First-principles data

Formula & Space group & Theory & Computed max. energy gap near E$_{F}$ [eV] & Computed energy separation between the highest filled and lowest empty states [eV] \\
\hline
monoclinic Cd$_{3}$Zn$_{4}$O$_{7}$ & Cm & HSE06 & 1.330 & 1.330 \\